Calculated properties

ωB97M-V//ωB97X-D3(BJ) gives the homogeneous gas-phase protolytic reaction between Ti(CH₃O)Br₃ and CH₃OH producing Ti(CH₃O)₂Br₂ and HBr (remark: this method missed its lab check on transition metals' reaction enthalpies) a reaction enthalpy at 298 K of -5.7 kJ/mol, a Gibbs energy of reaction at 100 °C and 1 bar of -4.5 kJ/mol, a Gibbs energy of reaction at 200 °C and 1 bar of -3.8 kJ/mol, a Gibbs energy of reaction at 300 °C and 1 bar of -3.1 kJ/mol and a Gibbs energy of reaction at 400 °C and 1 bar of -2.4 kJ/mol. PW6B95-D3(BJ)//ωB97X-D3(BJ) gives the gas-phase abstraction pathway from CuI + SiCl₃ to Cu + SiCl₃I (remark: the same calculation in ωB97M-V missed its lab check on transition metals' reaction enthalpies) a reaction enthalpy at 298 K of -31.4 kJ/mol. ωB97M-V//ωB97X-D3(BJ) gives the gas-phase ligand-exchange reaction TiH₂I₂ + AlH₃ → TiH₃I + AlH₂I (remark: not checked against measurements) a reaction enthalpy at 298 K of 36.7 kJ/mol, a Gibbs energy of reaction at 100 °C and 1 bar of 32.2 kJ/mol, a Gibbs energy of reaction at 200 °C and 1 bar of 30.5 kJ/mol, a Gibbs energy of reaction at 300 °C and 1 bar of 28.6 kJ/mol and a Gibbs energy of reaction at 400 °C and 1 bar of 26.8 kJ/mol. CCSD(T)//ωB97X-D3(BJ) gives the protonolysis reaction RuF₅ + HN(CH₃)₂ → Ru(N(CH₃)₂)F₄ + HF in the gas phase (remark: the same calculation in ωB97M-V missed its lab check on transition metals' reaction enthalpies) a reaction enthalpy at 298 K of -183.0 kJ/mol. r2SCAN-D4//ωB97X-D3(BJ) gives the gas-phase protolysis Sn(N(CH₃)₂)4 + HCl → Sn(N(CH₃)₂)3Cl + HN(CH₃)₂ a reaction enthalpy at 298 K of -103.2 kJ/mol. CCSD(T)//ωB97X-D3(BJ) gives the gas-phase ligand-exchange reaction TaH₃(CH₃O)₂ + SiH₄ → TaH₄(CH₃O) + SiH₃OCH₃ (remark: not checked against measurements) a reaction enthalpy at 298 K of 133.7 kJ/mol. r2SCAN-D4//ωB97X-D3(BJ) predicts that the gas-phase abstraction Cu(P(CH3)3)(acac) + OH → Cu(CH3C(O)CHC(CH2)O)(P(CH3)3) + H2O (acac: acetylacetonate) (remark: the same calculation in ωB97M-V missed its lab check on transition metals' reaction enthalpies) has a reaction enthalpy at 298 K of -106.9 kJ/mol. PW6B95-D3(BJ)//ωB97X-D3(BJ) predicts that the homogeneous gas-phase protolytic reaction between SiH₂Br₂ and H₂ producing SiH₃Br and HBr has a reaction enthalpy at 298 K of 77.4 kJ/mol. r2SCAN-D4//ωB97X-D3(BJ) gives the gas-phase protolysis Ta(OH)F4 + H2O → Ta(OH)2F3 + HF (remark: the same calculation in ωB97M-V missed its lab check on transition metals' reaction enthalpies) a reaction enthalpy at 298 K of 34.6 kJ/mol. PBE0-D3(BJ)//ωB97X-D3(BJ) predicts that the gas-phase ligand exchange SiBr4 + SiH2Cl2 → SiHBr3 + SiHBrCl2 (remark: not checked against measurements) has a reaction enthalpy at 298 K of -7.9 kJ/mol. ωB97M-V//ωB97X-D3(BJ) predicts that the gas-phase ligand-exchange reaction GaH(C₂H₅)₂ + BH₃ → GaH₂(C₂H₅) + BH₂CH₂CH₃ (remark: not checked against measurements) has a reaction enthalpy at 298 K of -30.9 kJ/mol, a Gibbs energy of reaction at 100 °C and 1 bar of -42.9 kJ/mol, a Gibbs energy of reaction at 200 °C and 1 bar of -46.7 kJ/mol, a Gibbs energy of reaction at 300 °C and 1 bar of -50.6 kJ/mol and a Gibbs energy of reaction at 400 °C and 1 bar of -54.6 kJ/mol. ωB97M-V//ωB97X-D3(BJ) gives the gas-phase ligand-exchange reaction ScBr₃ + SiH₂I₂ → ScBr₂I + SiH₂BrI (remark: not checked against measurements) a reaction enthalpy at 298 K of 2.5 kJ/mol, a Gibbs energy of reaction at 100 °C and 1 bar of -2.8 kJ/mol, a Gibbs energy of reaction at 200 °C and 1 bar of -4.2 kJ/mol, a Gibbs energy of reaction at 300 °C and 1 bar of -5.6 kJ/mol and a Gibbs energy of reaction at 400 °C and 1 bar of -7.1 kJ/mol.